Simulation summary

| Crystal | Symmetry | Case | Theory | Result |
|---|---|---|---|---|
| Bi5La3Ti | P63/mcm | - | GGA-PBEsol | energy of formation -0.84 eV/atom |
| MgGaAs | C2 | (001) surface, 15.0 Å film | GGA-PBEsol | work function 3.39 eV |
| GeN2Sr | P21/c | (0 0 1) surface plane, thickness t = 7.9 Å | DFT-LDA | electron affinity 2.21 eV |
| ScZrRuFe | F-43m | (110) surface, 6.7 Å film | GGA-PBEsol | density of states within about 0.2 eV of the Fermi level 1.205 states/eV per atom; spin polarisation near the Fermi level -46.70 %; largest spin moment on one atom 2.045 μB |